Calculated properties

Task: estimate the SevenNet-l3i5 (machine-learned potential) result for the (10-10) surface of Cs2PbCl6 in P-3m1 (6.3 Å film).
Answer: γ_surf 0.07 J m⁻²

Task: estimate the r2SCAN+rVV10 result for a neutral Se interstitial in Cs2MnSe2 in Ibam (30-atom cell, from the pure elements) (remark: not the ground state; doubtful: it includes the strain energy of another functional's geometry).
Answer: energy of formation 0.33 eV

Q: What does hybrid DFT (HSE06) give for a P atom occupying a Ru lattice site in rutile-type RuO₂ (with 12.5% phosphorus)?
A: The average DOS within approximately ±0.4 eV of the Fermi level is 0.252 states/eV per atom.

Task: estimate the DFT (PBEsol) result for a Mn atom occupying an Al lattice site (site 3 of 3) in Al₄CO₄ in Cmc2₁ (1 out of 24).
Answer: theoretical energy gap between occupied and unoccupied states 0.652 eV

Task: estimate the hybrid DFT (HSE06) result for a Ge atom occupying a Sn lattice site (site 1 of 7) in intermetallic Co₂Sn₁₃ in P1̄ (1 out of 26).
Answer: substitution energy E_sub -0.01 eV

Q: What does B3LYP give for a neutral Cl vacancy in Fr2NaFeCl6 in Fm-3m (30-atom cell)?
A: The theoretical widest band gap in the vicinity of the Fermi level is 0.844 eV, the theoretical energy gap between occupied and unoccupied states is 0.735 eV, the total spin moment per cell is 14 μ_B and the maximum atom-resolved spin moment is 4.114 μ_B.

Task: estimate the PET-OMat-S (machine-learned potential) result for a neutral Ag-on-Cu antisite in GdAgCu4 in F-43m (24-atom cell, from the pure elements).
Answer: energy of formation 0.25 eV

Q: What does r2SCAN+SOC give for a neutral W vacancy in V3W in Fm-3m (32-atom cell, W-rich)?
A: The energy of formation is 3.36 eV.

Q: What does PET-OMat-S+D3(BJ) (machine-learned potential) give for Mg substituting for Li in Cs2LiPO4 in Cmc21 (1 in 4)?
A: The substitution energy E_sub is 0.53 eV.

Q: What does DFT (r2SCAN) give for the intermetallic WCo₄Al (101̄0) surface in P3̄m1 (4.0 Å thick film)?
A: The theoretical bandgap is 0.00 eV.

Task: estimate the PET-OMat-S (machine-learned potential) result for intermetallic Hf₂ZrNi in P4/mmm.
Answer: bulk modulus K 115 GPa

Task: estimate the MACE-MPA-0 (machine-learned potential) result for a neutral As vacancy defect in calcium copper arsenide (CaCu₆As₂) in P4/mmm (36-atom simulation cell, with respect to the elemental phases).
Answer: energy of formation 1.22 eV

Task: estimate the DFT (PBEsol) result for a neutral Cd antisite on the Pb site in Pb₂CdSe₂Te in P3̄m1 (24-atom simulation cell, with respect to the elemental phases).
Answer: energy of formation 0.25 eV

Task: estimate the rVV10 result for a sheet of Bi2STeI2 in Pm (3 layers) (remark: doubtful).
Answer: electron affinity χ 5.62 eV

Task: estimate the hybrid DFT (HSE06) result for the (110) surface of tin sulfide (SnS₂) in I4̄2d (8.1 Å thick film).
Answer: γ_surf 0.56 J m⁻²

Q: What does DFT (LDA) give for the intermetallic HfTaMn₂ (110) surface in P4/mmm (6.5 Å thick film) (remark: doubtful: it includes the strain energy of another functional's geometry)?
A: The γ_surf is 3.17 J m⁻².

Task: estimate the DFT (r2SCAN) result for palladium copper arsenide (Pd₄Cu₃As) in I4/mmm.
Answer: cell length a 4.391 Å and lattice parameter c 11.34 Å

Task: estimate the DFT (LDA) result for a neutral P antisite on the Al site (4-fold site) in Al₂NP in Pmn2₁ (32-atom simulation cell, with respect to the elemental phases) (remark: doubtful: it includes the strain energy of another functional's geometry).
Answer: energy of formation 1.88 eV

Q: What does DFT (PBEsol) give for Ag3Sn in P63/mmc?
A: The bulk modulus K is 100 GPa.

Task: estimate the hybrid DFT (HSE06) result for the ordered Sn₀.₅Ge₀.₅Te (100) surface in Fdd2 (15.1 Å thick film).
Answer: E_vac − E_VBM 4.70 eV

Task: estimate the DFT (PBEsol) result for intermetallic LaCo₂ in P6/mmm.
Answer: average DOS within approximately ±0.4 eV of the Fermi level 1.100 states/eV per atom, electron spin polarization in an energy window around EF -47.40 % and maximum atom-resolved spin moment 0.755 μ_B

Task: estimate the optPBE-vdW result for IrPTe in P21/c.
Answer: orientationally averaged effective hole mass (harmonic average) 0.378 m₀, Voigt–Reuss–Hill shear modulus 83.02 GPa, E_VRH 206.5 GPa, polycrystalline Poisson's ratio ν (Hill average) 0.244 and polycrystalline longitudinal sound velocity 5.024 km/s

Q: What does DFT (r2SCAN) give for an In atom occupying a Hf lattice site in a sheet of HfSHBr (1 out of 9) (remark: doubtful)?
A: The electron work function is 6.67 eV.

Q: What does optB88-vdW give for a slab model of the (110) surface of intermetallic CaLa (roughly 10 Å in thickness, corresponding to a {100} face of the cubic parent)?
A: The average DOS within approximately ±0.2 eV of the Fermi level is 1.452 states/eV per atom.